Calculated properties

compound	space group	measured	method	result
RhAsTe	P2₁3	RhAsTe (pyrite type, Pa-3): density = 8.66 g/cm³ (298 K, X-ray density)	DFT-r2SCAN	density 8.496 g/cm³; mean nearest-neighbour (NN) spacing 2.553 Å; cell parameter a 6.204 Å; mean distance d_avg of the 4 nearest atoms from the Te site 2.636 Å
ordered SbP₀.₅As₁.₅Al	R3m	-	DFT-r2SCAN	density 4.164 g/cm³; mean nearest-neighbour (NN) spacing 2.523 Å; cell parameter a 3.966 Å; length of lattice vector c 48.59 Å; mean distance d_avg of the 4 nearest atoms from the Sb site 2.859 Å
calcium pyroantimonate	C2/m	-	DFT-r2SCAN	density 4.078 g/cm³; mean nearest-neighbour (NN) spacing 1.952 Å; cell parameter a 6.711 Å; b 9.929 Å; length of lattice vector c 5.424 Å; angle between the a and c axes of the conventional cell 100.9 degrees
BaAg2SiSeS3	Cm	-	DFT-HSE06	density 4.795 g/cm³; mean nearest-neighbour (NN) spacing 2.401 Å; cell parameter a 8.228 Å; b 9.607 Å; length of lattice vector c 6.331 Å; angle between the a and c axes of the conventional cell 129.6 degrees
Cu4AgAl5	P4/mmm	-	DFT-r2SCAN	density 6.006 g/cm³; mean nearest-neighbour (NN) spacing 2.603 Å; cell parameter a 2.816 Å; length of lattice vector c 17.33 Å; mean distance d_avg of the 8 nearest atoms from the Cu site 2.582 Å
Sn₃PbGe₂Si₂	C2	-	DFT-r2SCAN	density 5.599 g/cm³; mean nearest-neighbour (NN) spacing 2.552 Å; cell parameter a 8.619 Å; b 12.16 Å; length of lattice vector c 6.105 Å; angle between the a and c axes of the conventional cell 134.8 degrees
PS₂	C2/m	-	r²SCAN+D3(BJ)	density 2.583 g/cm³; mean nearest-neighbour (NN) spacing 2.091 Å; cell parameter a 13.93 Å; b 3.539 Å; length of lattice vector c 11.15 Å; angle between the a and c axes of the conventional cell 117.2 degrees
HfPbO4	P-421m	-	DFT-r2SCAN	density 9.353 g/cm³; mean nearest-neighbour (NN) spacing 2.098 Å; cell parameter a 4.893 Å; length of lattice vector c 6.671 Å; mean distance d_avg of the 6 nearest atoms from the Pb site 2.177 Å
RhPt₄Al₅	P4/mmm	-	DFT-r2SCAN	density 11.92 g/cm³; mean nearest-neighbour (NN) spacing 2.636 Å; cell parameter a 3.020 Å; length of lattice vector c 15.55 Å; mean distance d_avg of the 8 nearest atoms from the Pt site 2.652 Å
Cd3ZnSe4	I-42m	-	DFT-r2SCAN	density 5.489 g/cm³; mean nearest-neighbour (NN) spacing 2.535 Å; cell parameter a 6.018 Å; length of lattice vector c 12.00 Å; mean distance d_avg of the 4 nearest atoms from the Cd site 2.653 Å
CaNiGa₆	P4/mmm	-	DFT-PBEsol	density 6.164 g/cm³; mean nearest-neighbour (NN) spacing 2.535 Å; cell parameter a 4.161 Å; mean distance d_avg of the 8 nearest atoms from the Ni site 2.461 Å
Ge₂PtS₂Te	P3m1	-	DFT-PBEsol	density 7.619 g/cm³; mean nearest-neighbour (NN) spacing 2.623 Å; cell parameter a 3.864 Å; length of lattice vector c 8.969 Å; mean distance d_avg of the 3 nearest atoms from the Pt site 2.558 Å
LiFeBr₄	Cmmm	-	DFT-HSE06	density 3.833 g/cm³; mean nearest-neighbour (NN) spacing 2.547 Å; cell parameter a 8.520 Å; b 10.26 Å; length of lattice vector c 3.792 Å; mean distance d_avg of the 3 nearest atoms from the Br site 2.701 Å
WTiC	P-3m1	-	DFT-r2SCAN	density 10.72 g/cm³; mean nearest-neighbour (NN) spacing 2.116 Å; cell parameter a 3.021 Å; length of lattice vector c 9.553 Å; mean distance d_avg of the 3 nearest atoms from the Ti site 2.113 Å
ordered Ta₅Mo₀.₅W₀.₅	C2/m	-	DFT-r2SCAN	density 16.42 g/cm³; mean nearest-neighbour (NN) spacing 2.800 Å; cell parameter a 5.710 Å; b 9.224 Å; length of lattice vector c 8.503 Å; angle between the a and c axes of the conventional cell 109.4 degrees
BeCu2Br3Cl	Cm	-	DFT-r2SCAN	density 4.264 g/cm³; mean nearest-neighbour (NN) spacing 2.187 Å; cell parameter a 7.989 Å; b 7.857 Å; length of lattice vector c 6.422 Å; angle between the a and c axes of the conventional cell 127.4 degrees